WC run on Sr2LaRuO6 in P-1 finished: largest spin moment on one atom = 1.517 μB
LDA run on Rb2MoOCl5 in I4mm, (110) biaxial strain, ε = -1% finished: largest spin moment on one atom = 0.764 μB
MGGAC run on Cs2VI5Br in I4mm finished: largest spin moment on one atom = 1.246 μB
HSE06 run on Ag2InNiF8 in P2/m finished: largest spin moment on one atom = 1.644 μB
LDA+U run on Eu2H3Cl in P-3m1, +0.8% biaxial strain in the (0001) plane finished: largest spin moment on one atom = 6.738 μB
r²SCAN run on RbFeI3 in P6_3/mmc, parallel spin configuration finished: largest spin moment on one atom = 3.372 μB
rev-vdW-DF2 run on GeTiSe3 in R-3 (remark: doubtful) finished: largest spin moment on one atom = 0.000 μB
BEEF-vdW run on Ba4TiSn2RuO12 in R-3m finished: largest spin moment on one atom = 1.408 μB
r²SCAN run on BiNi2GaO6 in R3 finished: largest spin moment on one atom = 1.548 μB
HSE06 run on MnFe2Zn in P4/mmm finished: largest spin moment on one atom = 4.100 μB
rVV10 run on LuFe2CoC in P4/mmm (remark: doubtful: the result may owe much to the strain of another method's geometry) finished: largest spin moment on one atom = 1.071 μB
GGA-PBEsol run on CuZnP2O7 in C2 finished: largest spin moment on one atom = 0.643 μB
HSE06 run on Rb2CsRuF6 in Fm-3m finished: largest spin moment on one atom = 0.872 μB
HISS run on Ca2FeO3Br in P4/nmm (remark: not the ground state) finished: largest spin moment on one atom = 4.090 μB
DD-RSH-CAM run on Gd2CN2O2 in P-3m1, +1.5% biaxial strain in the (0001) plane, other dimensions held finished: largest spin moment on one atom = 6.988 μB
GGA-PBEsol run on CrTi2SiC4 in P3m1 finished: largest spin moment on one atom = 1.690 μB
TPSSh run on GdScO3 in P63/mmc finished: largest spin moment on one atom = 6.727 μB
BEEF-vdW run on Mg2Al2FeS6 in C2/m (remark: doubtful: the cell isn't fully relaxed) finished: largest spin moment on one atom = 3.379 μB
GGA-PBEsol run on FeCo2Pb in Fm-3m, in the unit cell of FeCo2Ga finished: largest spin moment on one atom = 2.616 μB
WC run on KLaRu2O6 in P4/mmm (remark: doubtful) finished: largest spin moment on one atom = 0.000 μB
HSE06 run on Rb2VI5Br in I4mm finished: largest spin moment on one atom = 1.174 μB
HSE06 run on MnHgF2 in C2/m finished: largest spin moment on one atom = 4.646 μB
B1WC run on Sr2VInAl2S8 in P-42m finished: largest spin moment on one atom = 1.886 μB
TASK run on Na2ScTiO4 in P2/m, (001) biaxial strain, ε = +0.8% finished: largest spin moment on one atom = 0.910 μB